Calculated properties

compound; case; method; remark; segregation energy from the film's middle (negative if favorable) [eV per Ge]
freestanding (110)-oriented rutile SnO2 (P42/mnm) film 6 cation layers thick; 2×1 cell, bare, doped with 1 Ge for Sn per 43 Å² cell, dopants in the second cation layer; one-shot HSE06 on r2SCAN+rVV10 orbitals and geometries; the same calculation in r2SCAN+rVV10 missed its lab check; -0.038